{"compound": "CHf3N3Ti", "space_group": "I4mm", "method": "PBEsol", "ΔE_f [eV per atom]": -1.7}
{"compound": "CaO2Sr", "space_group": "I4_1/amd", "method": "r2SCAN", "ΔE_f [eV per atom]": -3.1}
{"compound": "LaMg6Zr", "space_group": "P4/mmm", "method": "PBEsol", "ΔE_f [eV per atom]": 0.0}
{"compound": "S3W", "space_group": "P4/ncc", "method": "r2SCAN", "ΔE_f [eV per atom]": -0.4}
{"compound": "Ir3NiSi2", "space_group": "P-4m2", "method": "PET-OMat-S (machine-learned potential)", "ΔE_f [eV per atom]": -0.5}
{"compound": "BSi2Sb", "space_group": "I-42d", "method": "optB88-vdW", "remark": "doubtful: it includes the strain energy of another functional's geometry", "ΔE_f [eV per atom]": 0.2}
{"compound": "AlIn3O6", "space_group": "P-6m2", "method": "MACE-MPA-0 (machine-learned potential)", "ΔE_f [eV per atom]": -2.0}
{"compound": "CNRuW", "space_group": "Amm2", "method": "r2SCAN", "ΔE_f [eV per atom]": 0.1}
{"compound": "InB5P4As2", "space_group": "P3m1", "method": "PET-OMat-S (machine-learned potential)", "ΔE_f [eV per atom]": -0.2}
{"compound": "Mg2ZnZr2", "space_group": "I4/mmm", "method": "PET-MAD-S 1.6 (machine-learned potential)", "ΔE_f [eV per atom]": -0.1}
{"compound": "KGeSb", "space_group": "R3m", "method": "r2SCAN", "ΔE_f [eV per atom]": -0.3}
{"compound": "LaYCu4", "space_group": "F-43m", "method": "SevenNet-0 (machine-learned potential)", "ΔE_f [eV per atom]": -0.1}
{"compound": "NiB", "space_group": "Pnma", "method": "HSE06", "remark": "doubtful: it includes the strain energy of another functional's geometry", "ΔE_f [eV per atom]": -0.2, "experiment": "NiB (orthorhombic, Cmcm): formation enthalpy -0.24 eV/atom (298 K)"}
{"compound": "Au2CuY", "space_group": "P4/mmm", "method": "HSE06", "ΔE_f [eV per atom]": -0.4}
{"compound": "STe2Zn3", "space_group": "P-3m1", "method": "PBEsol", "ΔE_f [eV per atom]": -0.2}
{"compound": "Ba2I2MgTe2", "space_group": "I4/mmm", "method": "r2SCAN", "ΔE_f [eV per atom]": -1.8}
{"compound": "GaGeSb2", "space_group": "R-3m", "method": "HSE06", "ΔE_f [eV per atom]": 0.1}
{"compound": "Al4Bi3Sb", "space_group": "P-43m", "method": "HSE06", "ΔE_f [eV per atom]": -0.1}
{"compound": "Cd4S2SeTe", "space_group": "I-42m", "method": "vdW-DF-C09", "ΔE_f [eV per atom]": -0.5}
{"compound": "F4GeIn2", "space_group": "I4/mmm", "method": "rVV10", "ΔE_f [eV per atom]": -2.0}
{"compound": "CsCl-type RuSi", "space_group": "Pm-3m", "method": "LDA", "ΔE_f [eV per atom]": -0.7, "experiment": "RuSi (phase not stated): formation enthalpy -84.5 kJ/mol (298 K)"}
{"compound": "BaScZn4", "space_group": "Pmmm", "method": "SOGGA11", "ΔE_f [eV per atom]": -0.2}
{"compound": "Hf3P4V", "space_group": "P3m1", "method": "SevenNet-l3i5 (machine-learned potential)", "ΔE_f [eV per atom]": -1.1}
{"compound": "C2H3AgClN", "space_group": "P2_1/m", "method": "LDA", "ΔE_f [eV per atom]": -0.1}
{"compound": "AlGa6Sb7", "space_group": "R3m", "method": "LDA", "ΔE_f [eV per atom]": -0.2}
{"compound": "Be2Ge2P3Sb", "space_group": "C2", "method": "PBEsol", "ΔE_f [eV per atom]": -0.2}
{"compound": "Cu2RhTi", "space_group": "P4/nmm", "method": "HSE06", "ΔE_f [eV per atom]": -0.4}
{"compound": "RhTi3", "space_group": "Fm-3m", "method": "vdW-DF-cx", "remark": "not the ground state", "ΔE_f [eV per atom]": -0.4}
{"compound": "Cu6NiRh", "space_group": "P4/mmm", "method": "PBEsol", "ΔE_f [eV per atom]": 0.0}
{"compound": "Ag2BaSrZn2", "space_group": "P-3m1", "method": "LDA", "ΔE_f [eV per atom]": -0.2}
{"compound": "LaPd2Ti", "space_group": "P4/mmm", "method": "LDA", "remark": "doubtful: it includes the strain energy of another functional's geometry", "ΔE_f [eV per atom]": -0.6}
{"compound": "AgAl2NaS4", "space_group": "I-4", "method": "HSE06", "ΔE_f [eV per atom]": -1.1}